First-principles data

- K2NiF4-type F₄MnRb₂: DFT (LDA) largest on-site spin moment 4.751 Bohr magnetons
- monoclinic Cl₂MnZn in C2/m, in the unit cell of MnHgCl₂: WC largest on-site spin moment 4.266 Bohr magnetons
- tetragonal MnS in I4̄m2: DFT-HSE06 largest on-site spin moment 4.442 Bohr magnetons [experiment: MnS (α, Fm-3m): ordered moment = 5 μB (for Mn, low temperature, neutron diffraction)]
- trigonal BaO₆OsRu in P312: DFT-r2SCAN (remark: doubtful) largest on-site spin moment 1.429 Bohr magnetons